First-principles data

crystal & space group & case & functional & remark & result \\
\hline
Ta2Mo2CN3 & P3m1 & - & PET-OMat-S (machine-learned potential) & - & shear modulus (Hill average) 184.9 GPa; Young's modulus (Hill average) 465.5 GPa; elastic constant C11 492.6 GPa; elastic constant C12 194.6 GPa; elastic constant C13 219.9 GPa; elastic constant C33 675.9 GPa \\
AgRh3Pt5 & Fmm2 & - & HSE06 hybrid DFT & - & volume 14.8 Å³/atom \\
SrCa3Zn2 & P4/mmm & - & DFT (PBEsol) & - & volume 30.5 Å³/atom \\
UCoP2 & P4/nmm & - & r2SCAN meta-GGA & - & density of states within about 0.2 eV of the Fermi level 0.652 states/eV per atom; spin polarisation near the Fermi level 65.27 %; largest spin moment on one atom 1.653 μB \\
CrTiHfN3 & P3m1 & neutral V_Cr center, supercell of 24 atoms & DFT-LDA & not the ground state & density of states within about 0.4 eV of the Fermi level 0.400 states/eV per atom; spin polarisation near the Fermi level -0.01 %; net spin moment of the cell 5.314 μB; largest spin moment on one atom 1.936 μB \\
Cs4PtO4 & C2/m & - & MACE-MPA-0 (machine-learned potential) & without LO-TO splitting & highest zone-center phonon 615 cm-1 \\
BaPdAgZn(11-20) slab & R3m & 4.5 Å thick film & rev-vdW-DF2 & - & computed band gap 0.00 eV \\
HfWSi2C4(11-20) slab & P3m1 & 8.0 Å thick film & HSE12s+SOC & - & computed smallest direct gap 0.553 eV \\
CuIrS2(100) slab & P2_1/m & 11.8 Å thick film & HSE06 hybrid DFT & - & ionization potential 5.87 eV \\
Y3NiGa3Si2 & P31m & - & HSE06 hybrid DFT & - & density of states within about 0.4 eV of the Fermi level 0.366 states/eV per atom \\
CaMg4Au2(001) slab & P4_2/mnm & 8.9 Å thick film & v2-sregTM & - & density of states within about 0.2 eV of the Fermi level 0.335 states/eV per atom \\
TiMn2Sb & Fm-3m & neutral Mn vacancy, 32-atom cell & PBEsol+DMFT & - & largest lasting moment of a d shell in the paramagnet 2.275 μB; largest instantaneous moment of a d shell 2.872 μB \\
Fr2GeP2 & Ibam & neutral V_P center, supercell of 30 atoms & DFT (PBEsol) & doubtful & computed widest gap near the Fermi level 0.392 eV \\
c-Na3PSe4 & - & S_Se center, 1/16 substitution & HSE06 hybrid DFT & - & computed widest gap near the Fermi level 2.241 eV; computed gap between filled and empty levels 2.241 eV \\
Ir2NiCu2Al3 & Cmm2 & neutral Ir_Cu center, supercell of 32 atoms & MS-B86bl & - & density of states within about 0.4 eV of the Fermi level 0.508 states/eV per atom \\
Hf6C & P-31m & Si_C center, 1/4 substitution & r2SCAN meta-GGA & - & density of states within about 0.4 eV of the Fermi level 0.755 states/eV per atom \\
SrZn2Al6 & P4/mmm & Ca_Sr center, 1/4 substitution & HSE06 hybrid DFT & doubtful: it includes the strain energy of another functional's geometry & substitution energy -0.11 eV \\
TaRuB & Pmma & neutral V_B center (9-fold site), pure-element reservoirs, 36-atom supercell & r2SCAN+SOC & doubtful: it includes the strain energy of another functional's geometry & formation energy 1.62 eV \\
Ca4GeTe3S2 & P1 & - & DFT (PBEsol) & - & volume 27.3 Å³/atom \\
NaNiO2(100) slab & Pmmn & 4.2 Å thick film & PET-OMat-S (machine-learned potential) & - & surface energy 1.53 J/m2 \\
Pb2CdS2Se & I4/mmm & Bi substituting for Pb, 1 in 10 & optB88-vdW & doubtful: it includes the strain energy of another functional's geometry & substitution energy 0.80 eV \\
YCu4(001) slab & I4/mmm & 4.4 Å thick film & HISS & doubtful & density of states within about 0.2 eV of the Fermi level 0.420 states/eV per atom \\
In2Ga2AsSb3 & P3m1 & - & MACE-MPA-0 (machine-learned potential) & - & shear modulus (Hill average) 21.47 GPa; Young's modulus (Hill average) 55.70 GPa; elastic constant C11 74.79 GPa; elastic constant C12 35.15 GPa; elastic constant C13 25.21 GPa; elastic constant C33 90.79 GPa \\
TiV2Ru(110) slab & F-43m & 10.6 Å thick film & r2SCAN+SOC & - & density of states within about 0.2 eV of the Fermi level 1.140 states/eV per atom \\